DFT results

- AuCoS$_2$ (space group P6$_3$/mmc, No. 194), point defect Ir$_{Co}$, 1 in 8: r²SCAN lattice constant a 3.387 Å, lattice constant c 13.83 Å, mean distance from the doped site to its 6 nearest neighbours 2.332 Å, change in volume per atom 1.975 %
- orthorhombic Al<sub>3</sub>GaInP<sub>5</sub> (space group No. 44): HSE calculated smallest direct gap 2.266 eV
- La4Si2Sb (space group I-42d), Bi substituting for Si, 1 in 8: GGA-PBEsol substitution energy -0.7 eV
- barium hexafluorozirconate (BaZrF$_6$) (space group Cmme, No. 67), (110) surface, 15.8 Å film: r²SCAN+D3(BJ)-ATM calculated band gap 6.9 eV
- WCo (space group P6$_3$/mmc, No. 194), point defect Ir$_{Co}$, 1 in 18: SOGGA density of states within about 0.4 eV of the Fermi level 0.906 states/eV per atom
- CoAuIn$_3$ (11$\bar{2}$0) surface (space group P3m1, No. 156), 9.0 Å film: r²SCAN+rVV10 work function 4.5 eV
- monoclinic arsenic telluride, point defect Be$_{As}$ (6-fold site), 5% Be: r²SCAN+rVV10 calculated widest gap near the Fermi level 0.575 eV, calculated gap between filled and empty levels 0.000 eV; vs measured: undoped As2Te3 (monoclinic, C2/m): band gap 1.0 eV (0 K)
- Zr$_5$TiZn$_6$ (space group Cmmm, No. 65), point defect Ti$_{Zn}^{0}$ (next to 1 Ti, 6 Zn and 7 Zr), 36-atom cell, from the pure elements: GGA-PBEsol formation energy 1.1 eV
- scandium dioxide (ScO$_2$) (space group C2/m, No. 12): SevenNet-0 (machine-learned potential) volume 11 Å³/atom
- Au$_3$Ag$_5$ (100) surface (space group I$\bar{4}$m2, No. 119), 4.1 Å film: HSE work function 4.6 eV
- LaCo$_2$B$_2$ (space group I4/mmm, No. 139), point defect V$_{Co}^{0}$, 25-atom cell: LDA density of states within about 0.4 eV of the Fermi level 0.525 states/eV per atom
- Ba$_2$SrGe$_6$ (100) surface (space group Immm, No. 71), 7.0 Å film: r²SCAN density of states within about 0.2 eV of the Fermi level 0.279 states/eV per atom
- La3NPSb (space group P21/m), (001) surface, 9.2 Å film: SevenNet-l3i5 (machine-learned potential) surface energy 0.6 J/m2
- Sr$_2$PtH$_4$ (space group I4/mmm, No. 139), point defect V$_{Pt}^{0}$, 35-atom cell, from the pure elements: HSE (remark: doubtful: it includes the strain energy of another functional's geometry) formation energy 2.3 eV
- Sn4Bi2P (space group R-3m), (10-11) surface, 11.0 Å film: HSE work function 4.1 eV
- HfSnO$_4$ (space group I$\bar{4}$m2, No. 119), point defect Nb$_{Hf}$, 1 in 5: SevenNet-0 (machine-learned potential) substitution energy 3.1 eV
- Rb2KTcO4 (space group I-4), (100) surface, 9.5 Å film: HSE calculated band gap 1.5 eV
- V$_4$Rh$_4$Co (space group I4/mmm, No. 139): GGA-PBEsol elastic constant C33 324.9 GPa, elastic constant C44 146.8 GPa, Poisson's ratio (Hill average) 0.377
- LiMgFeO3 (space group C2), Sn substituting for Fe, 1 in 8: HSE calculated widest gap near the Fermi level 2.300 eV, net spin moment of the cell 4 μB, largest spin moment on one atom 4.150 μB
- V$_6$AlSn (space group Pm$\bar{3}$, No. 200), point defect In$_{Al}$, 1 in 4: WC (remark: doubtful: it includes the strain energy of another functional's geometry) substitution energy 1.0 eV
- Ba2Sr3InGa5 (space group P-6m2), Cd substituting for Ga (3-fold site), 1 in 20: GGA-PBEsol substitution energy 0.4 eV
- Y$_4$RuCu$_3$, (110)-oriented film, about 7 Å thick, with Ni for the outermost Cu: GGA-PBEsol density of states within about 0.2 eV of the Fermi level 0.838 states/eV per atom
- In$_3$Ga$_5$P$_2$As$_6$ (space group P1, No. 1), point defect Mg$_{In}$ (site 3 of 3), 1 in 6: LDA (remark: doubtful: it includes the strain energy of another functional's geometry) substitution energy 0.0 eV
- ordered Mg$_{0.5}$Zn$_{0.5}$O (space group Cm, No. 8): r²SCAN lattice constant a 11.75 Å, lattice constant b 3.264 Å, lattice constant c 7.620 Å